At the PBEsol level, Ni_Si in zinc blende SiC (q = +2) (remark: from a small supercell, whose images affect the defect strongly) shows a radial distance R of the 4 nearest C atoms from Ni of 1.90 Å and a Ni–C bond-stretching stiffness for each of the 4 C atoms closest to Ni of 7.0 eV/Å².
At the r2SCAN level, interstitial Ni in C (Fd-3m) (neutral) shows a radial distance R of the 3 nearest C atoms from Ni of 1.73 Å, a Ni–C bond-stretching stiffness for each of the 3 C atoms closest to Ni of 24.2 eV/Å², a Ni–C distance (4th to 6th nearest C atoms) of 1.76 Å and a Ni–C stretching force constant for the 4th to 6th nearest C atoms of 21.3 eV/Å².